Within r2SCAN+U, monoclinic La2NiGeO6 in C2/m is found to have an elastic constant C11 of 311 GPa, an elastic constant C12 of 101 GPa, an elastic constant C13 of 119 GPa, an elastic constant C22 of 309 GPa, an elastic constant C23 of 118 GPa and an elastic constant C33 of 297 GPa.

Within r2SCAN, tetragonal Sr2Au5Al in I4mm is found to have a Fermi-level DOS including spin-orbit effects of 0.42 per eV per atom.